DFT results

With r²SCAN, we obtain for a Zn atom (neighbours O at 1.88, 1.93 and 2.01 Å; nearest metal In at 2.66 Å; 1.86 Å from the defect) at an O vacancy holding one H (charge 0; as H on metal; the missing O was bonded to 2 In and 1 Zn; nearest metals Zn at 1.9 Å, In at 1.9 Å, In at 2.9 Å, In at 2.9 Å and Ga at 3.2 Å) in amorphous phase of In-Ga-Zn-O with 4:2:3 cation stoichiometry (remark: a learned potential made the glass; this form is never the stable one in HSE06) a s contribution to the local spin moment in the PAW sphere of 0.040 electrons, a p component of the local spin magnetization in the PAW sphere of 0.060 electrons and a l = 2 spin population in the atom's PAW augmentation sphere of 0.017 electrons.
With LAK on r2SCAN geometries, we obtain for an O atom (neighbours Ga at 1.84 Å (which has 3 O), Ga at 1.88 Å (5 O), Zn at 2.01 Å (4 O), Zn at 2.49 Å (5 O); 4.88 Å from the defect) at an O vacancy holding one H (charge 0; as H on metal; the missing O was bonded to 1 In and 2 Ga; nearest metals Ga at 1.8 Å, Ga at 2.3 Å, Ga at 3.1 Å, In at 3.4 Å and Ga at 3.5 Å) in amorphous phase of In-Ga-Zn-O with 1:2:1 cation stoichiometry (remark: a learned potential made the glass; this form is never the stable one in HSE06) a s contribution to the local spin moment in the PAW sphere of 0.009 electrons and a p component of the local spin magnetization in the PAW sphere of 0.077 electrons.
With r²SCAN, we obtain for an O atom (neighbours In at 2.08 Å (which has 5 O), In at 2.19 Å (5 O), In at 2.22 Å (4 O), In at 2.43 Å (5 O); 3.19 Å from the defect) at an O vacancy (charge +1; the missing O was bonded to 2 In and 1 Ga; nearest metals In at 1.8 Å, In at 2.2 Å, Ga at 2.8 Å, In at 3.2 Å and In at 3.5 Å) in amorphous phase of In-Ga-Zn-O with 10:1:1 cation stoichiometry (remark: a learned potential made the glass; it may ionize in a larger cell; this form is never the stable one in HSE06) a s contribution to the local spin moment in the PAW sphere of 0.007 electrons and a p component of the local spin magnetization in the PAW sphere of 0.077 electrons.
Calculations on an In atom (neighbours O at 2.09, 2.12, 2.14, 2.16 and 2.37 Å; nearest metal Ga at 3.08 Å; 4.77 Å from the defect) at an O vacancy with one H 4.7 Å away (charge 0; as H on metal; the missing O was bonded to 1 In and 2 Zn; the metals nearest to the vacant site are In at 1.6 Å, Zn at 2.2 Å, Zn at 2.4 Å, Zn at 3.1 Å and Ga at 3.4 Å) in amorphous In-Ga-Zn oxide (In:Ga:Zn = 1:1:2) with LAK on r2SCAN geometries (remark: a learned potential made the glass; it may ionize in a larger cell; this form is never the stable one in HSE06) yield a s contribution to the local spin moment in the PAW sphere of 0.009 electrons, a p component of the local spin magnetization in the PAW sphere of 0.004 electrons and a l = 2 spin population in the atom's PAW augmentation sphere of 0.001 electrons.
With LAK on r2SCAN geometries, we obtain for a Zn atom (neighbours O at 1.94, 1.98, 2.14 and 2.19 Å; nearest metal Ga at 2.70 Å; 6.2 Å from the defect) at an O vacancy holding one H (charge 0; as H on metal; the missing O was bonded to 1 In, 2 Ga and 1 Zn; nearest metals Ga at 1.8 Å, Zn at 2.1 Å, In at 2.3 Å, Ga at 2.4 Å and In at 3.3 Å) in amorphous InGaZnO4 (remark: a learned potential made the glass; it may ionize in a larger cell; this form is never the stable one in HSE06) a s contribution to the local spin moment in the PAW sphere of 0.032 electrons, a p component of the local spin magnetization in the PAW sphere of 0.031 electrons and a l = 2 spin population in the atom's PAW augmentation sphere of 0.011 electrons.
With HSE06 on r2SCAN geometries, we obtain for an In atom (neighbours O at 2.15, 2.21, 2.21, 2.25, 2.28 and 2.32 Å; nearest metal Zn at 3.23 Å; 6.36 Å from the defect) at an O vacancy holding one H (charge 0; as H on metal; the missing O was bonded to 4 In; nearest metals In at 1.8 Å, In at 2.4 Å, In at 2.7 Å, In at 2.7 Å and Zn at 3.4 Å) in a-InZnO (In:Zn = 5:1) (remark: a learned potential made the glass; it may ionize in a larger cell; this form is never the stable one in HSE06) a s contribution to the local spin moment in the PAW sphere of 0.002 electrons, a p component of the local spin magnetization in the PAW sphere of 0.001 electrons and a l = 2 spin population in the atom's PAW augmentation sphere of 0.000 electrons.
With LAK on r2SCAN geometries, we obtain for a Zn atom (neighbours O at 1.93, 1.95 and 1.99 Å; nearest metal Zn at 2.89 Å; 1.74 Å from the defect) at an O vacancy with one H 3.2 Å away (charge 0; as H on metal; the missing O was bonded to 2 Ga and 1 Zn; the metals nearest to the vacant site are Ga at 1.6 Å, Zn at 1.7 Å, Zn at 2.6 Å, Ga at 3.1 Å and Ga at 3.2 Å) in a-GaZnO (Ga:Zn = 1:1) (remark: a learned potential made the glass; this form is never the stable one in HSE06) a s contribution to the local spin moment in the PAW sphere of 0.025 electrons, a p component of the local spin magnetization in the PAW sphere of 0.040 electrons and a l = 2 spin population in the atom's PAW augmentation sphere of 0.016 electrons.
Calculations on an H atom (neighbours Zn at 1.62 Å (which has 3 O), Zn at 1.73 Å (3 O); nearest O at 2.55 and 2.76 Å) at an O vacancy holding one H (charge 0; as H on metal; the missing O was bonded to 4 Zn; nearest metals Zn at 1.8 Å, Zn at 1.9 Å, Zn at 2.1 Å, Zn at 2.4 Å and Zn at 3.6 Å) in a-GaZnO (Ga:Zn = 1:5) with LAK on r2SCAN geometries (remark: a learned potential made the glass; this form is never the stable one in HSE06) yield a s contribution to the local spin moment in the PAW sphere of 0.001 electrons.
With HSE06 on r2SCAN geometries, we obtain for an In atom (neighbours O at 2.07, 2.09, 2.11, 2.13 and 2.36 Å; nearest metal In at 3.26 Å; 1.96 Å from the defect) at an O vacancy with one H 3.2 Å away (charge 0; as H on metal; the missing O was bonded to 4 In; the metals nearest to the vacant site are In at 1.9 Å, In at 2.0 Å, In at 2.4 Å, In at 3.8 Å and In at 3.8 Å) in a-InGaO (In:Ga = 3:1) (remark: a learned potential made the glass; it may ionize in a larger cell; this form is never the stable one in HSE06) a s contribution to the local spin moment in the PAW sphere of 0.018 electrons, a p component of the local spin magnetization in the PAW sphere of 0.014 electrons and a l = 2 spin population in the atom's PAW augmentation sphere of 0.007 electrons.
With HSE06 on r2SCAN geometries, we obtain for an O atom (neighbours Zn at 1.90 Å (which has 3 O), Zn at 1.99 Å (4 O), Zn at 2.03 Å (5 O), In at 2.40 Å (5 O); 2.14 Å from the defect) at an O vacancy with one H 3.8 Å away (charge 0; as H on metal; the missing O was bonded to 2 In and 1 Zn; the metals nearest to the vacant site are Zn at 1.6 Å, Ga at 1.8 Å, Zn at 2.2 Å, Zn at 3.1 Å and In at 3.1 Å) in amorphous phase of In-Ga-Zn-O with 2:1:2 cation stoichiometry (remark: a learned potential made the glass; this form is never the stable one in HSE06) a s contribution to the local spin moment in the PAW sphere of 0.004 electrons and a p component of the local spin magnetization in the PAW sphere of 0.055 electrons.
With LAK on r2SCAN geometries, we obtain for a Ga atom (neighbours O at 1.89, 1.89, 1.99, 2.04 and 2.06 Å; nearest metal Ga at 2.82 Å; 2.1 Å from the defect) at an O vacancy with one H 3.0 Å away (charge 0; as H on metal; the missing O was bonded to 2 Ga and 2 Zn; the metals nearest to the vacant site are Ga at 1.9 Å, Zn at 2.1 Å, Ga at 2.1 Å, Zn at 3.2 Å and Ga at 3.2 Å) in a-GaZnO (Ga:Zn = 2:1) (remark: a learned potential made the glass; this form is never the stable one in HSE06) a s contribution to the local spin moment in the PAW sphere of 0.002 electrons, a p component of the local spin magnetization in the PAW sphere of 0.002 electrons and a l = 2 spin population in the atom's PAW augmentation sphere of 0.003 electrons.
Calculations on an H atom (neighbours Ga at 1.67 Å (which has 3 O), Ga at 1.97 Å (4 O); nearest O at 2.50 and 2.51 Å) at an O vacancy holding one H (charge 0; as H on metal; the missing O was bonded to 3 Ga; nearest metals Ga at 1.5 Å, Ga at 1.7 Å, Ga at 2.7 Å, Ga at 2.8 Å and Ga at 3.4 Å) in amorphous Ga2O3 with r²SCAN (remark: a learned potential made the glass; this form is never the stable one in HSE06) yield a s contribution to the local spin moment in the PAW sphere of 0.041 electrons.
Calculations on an O atom (neighbours Ga at 1.87 Å (which has 4 O), Ga at 1.87 Å (4 O), Ga at 2.27 Å (5 O); 2.55 Å from the defect) at an O vacancy holding one H (charge 0; as H on metal; the missing O was bonded to 3 Ga; nearest metals Ga at 2.1 Å, Ga at 2.3 Å, Ga at 2.5 Å, Ga at 3.2 Å and In at 3.4 Å) in a-InGaO (In:Ga = 1:5) with r²SCAN (remark: a learned potential made the glass; this form is never the stable one in HSE06) yield a s contribution to the local spin moment in the PAW sphere of 0.009 electrons and a p component of the local spin magnetization in the PAW sphere of 0.061 electrons.
With r²SCAN, we obtain for a Zn atom (neighbours O at 1.87, 1.93 and 1.99 Å; nearest metal Ga at 3.06 Å; 2.1 Å from the defect) at an O vacancy with one H 3.0 Å away (charge 0; as H on metal; the missing O was bonded to 2 Ga and 1 Zn; the metals nearest to the vacant site are Zn at 2.1 Å, In at 2.1 Å, In at 2.5 Å, Ga at 3.2 Å and Ga at 3.6 Å) in amorphous phase of In-Ga-Zn-O with 2:3:1 cation stoichiometry (remark: a learned potential made the glass; this form is never the stable one in HSE06) a s contribution to the local spin moment in the PAW sphere of 0.006 electrons, a p component of the local spin magnetization in the PAW sphere of 0.012 electrons and a l = 2 spin population in the atom's PAW augmentation sphere of 0.012 electrons.